Computed values

MnZn3 [Pm-3m, no. 221], in the unit cell of Ni3Mn by LDA -> N(E) within ~0.2 eV of E_F 0.319 states/eV per atom, average band velocity magnitude at E_F 4.549 10⁵ m/s, near-E_F spin polarization -1.70 %, largest atomic spin magnetic moment 1.352 μB; vs observed: unstrained MnZn3 (α): ordered moment 2.5 μB (for Mn, neutron diffraction)
MgNi2O4 [Fd-3m, no. 227] by WC -> total magnetic moment per atom 0.29 μB per atom
SSeZr [R3m, no. 160] by PBE+D3(BJ) -> N(E) within ~0.2 eV of E_F 0.178 states/eV per atom, average band velocity magnitude at E_F 1.875 10⁵ m/s
AlH4Th2 [I4/mcm, no. 140] by PBEsol -> calculated bandgap 0.00 eV
K3TaNb2O9 [Amm2] by MACE-MPA-0 (machine-learned potential) (remark: without LO-TO splitting) -> top zone-centre optical mode 846 cm⁻¹
Mg3N4Sc2 [C2/c, no. 15], in the unit cell of Mg3Al2N4 by revTPSS -> hole effective mass (harmonic mean over directions) 0.758 m0
B2CaO6Sn [R-3, no. 148] by PBE -> m_e* 0.71 m0
InAlPSb [Pmm2], +2.4% uniaxial strain along [001] by r2SCAN -> lowest Γ-point phonon frequency excluding acoustic modes (imaginary reported as negative) 69.54 cm⁻¹
MoTe4W, isolated sheet, ε_xx = +2%, other strain components zero, x ∥ shortest lattice vector by PBEsol -> work function φ 4.60 eV
Mo2S3Se, isolated sheet, ε_xx = +1.5%, other strain components zero, x ∥ shortest lattice vector by PBEsol (remark: doubtful) -> hole effective mass (harmonic mean over directions) 0.584 m0
HfS2Se2Sn, isolated sheet, ε_xx = +1.5%, other strain components zero, x ∥ shortest lattice vector by HSEsol -> calculated lowest direct band-gap energy E_dir 1.004 eV
AlGaN2 [P3m1, no. 156] by PBE -> V/N 11.4 A^3/atom
Al6Cu2Ir [P2/m, no. 10], at 16 GPa by r2SCAN -> N(E) within ~0.2 eV of E_F 0.279 states/eV per atom
Ag9AuIn2 [Cmmm, no. 65], +1.6% uniaxial deformation along [100] by PET-MAD-S 1.6 (machine-learned potential) -> V/N 18.1 A^3/atom
Co8Mo3Ti [P-4m2, no. 115], (001) plane strained biaxially by -1% by PBEsol -> lattice parameter a 4.577 Å, lattice parameter c 6.590 Å, density 9.708 g/cm^3, mean distance to the closest neighbouring atom 2.414 Å, minimum distance from Co to its nearest neighbors 2.282 Å, distance from cobalt to the furthest atom in its first coordination sphere 2.319 Å
PbTe4Zn3 [P3m1, no. 156] by r2SCAN+D3(BJ) (remark: doubtful: it includes the strain energy of another functional's geometry) -> formation enthalpy -0.41 eV per atom